First-principles data

At the r2SCAN+U level, CuMn2AlO6 [Ibca] shows a highest magnetic moment on any atom of 3.37 μ_B, a μ_0M of 0.72 T and an energy of the lowest non-ferromagnetic order relative to the ferromagnetic state of -34 meV per magnetic atom.

According to HSE06, Sr3Si2O7 [P21/c] has a calculated min. direct gap of 5.85 eV.

At the r2SCAN+rVV10 level, AgMg3Pd(PO4)3 [C2/c] shows a cell volume per atom of 11.1 Å^3/atom.

At the r2SCAN level, the (10-10) CuBe3 surface [P63/mmc] shows a surface formation energy of 1.84 J m⁻².